Calculated properties

TiMoAl6 (P4/mmm, tetragonal) | DFT (r2SCAN) | modulus of rigidity: 105.9 GPa | Young's modulus: 251 GPa
NbP2Se6 (P1, triclinic) | r2SCAN+rVV10 | calculated bandgap: 0.46 eV